* V3AlBi (R-3m): r2SCAN+rVV10 formation energy per atom 0.07 eV/atom
* chalcopyrite ZnSiAs2: r2SCAN+rVV10 formation energy per atom -0.27 eV/atom [observed: formation enthalpy -92.9 kJ/mol]
* monoclinic Al2RuO5 (P21/c): r2SCAN formation energy per atom -2.49 eV/atom
* tetragonal NaBa3Sc2InAs2O5 (I-4m2): r2SCAN formation energy per atom -2.53 eV/atom
* orthorhombic AlSnF7 (C2221): r2SCAN formation energy per atom -3.06 eV/atom
* Ti2FeRu5B2 (P4/mbm): r2SCAN formation energy per atom -0.54 eV/atom
* orthorhombic Ru2Cu3 (Immm): r2SCAN formation energy per atom 0.32 eV/atom
* orthorhombic FeNbO2F4 (Cmmm): r2SCAN+U+rVV10 formation energy per atom -2.71 eV/atom
* NiGe3 (P-3m1): r2SCAN formation energy per atom 0.06 eV/atom
* Ba2LuO5 (P-1): r2SCAN formation energy per atom -2.67 eV/atom
* BaAlSn3 (C2/m): r2SCAN formation energy per atom -0.40 eV/atom
* rhombohedral YMgScZrO6 (R3): r2SCAN formation energy per atom -3.60 eV/atom
* orthorhombic Mn2AlO2F3 (Pnma): r2SCAN+U formation energy per atom -2.92 eV/atom
* monoclinic LaAl4Si3 (P21/c): r2SCAN formation energy per atom -0.21 eV/atom
* monoclinic Cu4MgO3 (C2/c): r2SCAN formation energy per atom -1.01 eV/atom
* monoclinic Tm5OsTe4 (C2/m): r2SCAN+rVV10 formation energy per atom -1.24 eV/atom
* cubic RhIr2S4 (Fd-3m): r2SCAN formation energy per atom -0.44 eV/atom
* trigonal Sc3AlTe6 (P-3m1), spin-restricted: r2SCAN+rVV10 formation energy per atom -1.18 eV/atom
* orthorhombic ScTi2Mn (Cmcm): r2SCAN formation energy per atom 0.00 eV/atom
* hexagonal ScBe3P3 (P63/mmc): r2SCAN formation energy per atom -0.70 eV/atom
* BaSn2O5 (P-1), no spin: r2SCAN formation energy per atom -2.20 eV/atom
* rhombohedral Nb4C3N (R-3m): LDA formation energy per atom -0.85 eV/atom
* Fe2VO5 (C2/c): r2SCAN+U formation energy per atom -1.96 eV/atom
* monoclinic Hf2WO7 (P21/c): r2SCAN+rVV10 formation energy per atom -3.19 eV/atom